{"formula": "amorphous SiO2 with 4.1 OH per nm²", "case": "C atom (bonded to 3 H and Al; one of 2 alike) of intact adsorbed AlMe2(OiPr), coverage 0.69 per nm²", "xc": "PBEsol ΔSCF on r2SCAN+rVV10 geometries", "remark": "not checked against measurements; one small patch, and a learned potential made the glass; the surface is metastable, as it has a lower form; at best metastable, as a reacted form is lower", "C 1s XPS chemical shift vs. gas-phase DMAI (its C bonded to 3 H and Al) [eV]": -0.69}